Calculated properties

- ordered Mg0.5Cd0.5S (space group R3m): PBEsol atomic volume 23.6 Å³/atom
- GaScO3 (space group P63cm): SevenNet-l3i5 (machine-learned potential) VRH shear modulus G 77.35 GPa, isotropic Young's modulus in the Voigt–Reuss–Hill (VRH) scheme 202.4 GPa, elastic modulus C11 254.5 GPa, elastic modulus C12 131.1 GPa, elastic modulus C13 134.4 GPa, elastic modulus C33 276.3 GPa
- BiFe2SbO6 (space group Cm), +2% biaxial strain in the (100) plane: LDA DOS near EF (about ±0.2 eV) 0.117 states/eV per atom, DOS spin polarization near EF -10.57 %, largest single-site spin moment (m_max) 3.483 μB
- PbGeTi2O6 (space group P4/mmm): r²SCAN theoretical Eg 2.18 eV
- Sn3N4 (space group P31c): r²SCAN (remark: doubtful) directionally averaged hole effective mass (harmonic mean) 1.492 m_0
- trinickel aluminide (Ni3Al) (space group Fm-3m): PBE density 7.397 g/cm³, ⟨dNN⟩ 2.455 angstrom, a-axis lattice constant 5.671 angstrom, mean distance between the aluminum site and the 8 closest atoms 2.455 angstrom [measured: Ni3Al (Pm-3m): density = 7.5 g/cm³]
- Sn3Cu5Ni4 (space group P3m1): LAK DOS near EF (about ±0.4 eV) 0.438 states/eV per atom
- titanium orthosilicate (TiSiO4) (space group P-3m1): r²SCAN effective mass of electrons 1.28 m_0